First-principles data

[rMS-RPBEl] P2O2Te [#139]: formation energy per atom = 0.04 eV atom⁻¹
[HSE06+D3(BJ)] SbScSe2Te [#8]: formation energy per atom = -1.03 eV atom⁻¹
[r2SCAN meta-GGA] Ta-Pd-Al compound TaPd6Al [#123]: formation energy per atom = -0.60 eV atom⁻¹
[DFT-LDA] LiBaN [P42/mmc]: formation energy per atom = -0.82 eV atom⁻¹